| Crystal | Case | Method | Remark | Binding energy (positive if bound) relative to 2 separate atoms of interstitial F 5.9 Å into the amorphous SiO2 (Fermi level at the VBM of orthorhombic Hf0.5Zr0.5O2) [eV] |
|---|---|---|---|---|
| O vacancy with added 2 F near the interface of orthorhombic Hf0.5Zr0.5O2(100) on amorphous SiO2 | d = 0.3 Å from interface 1, in the o-Hf0.5Zr0.5O2 region | HSE06 | one site in one model; the defect moves or rebonds away from this site; not checked against measurements | 0.36 |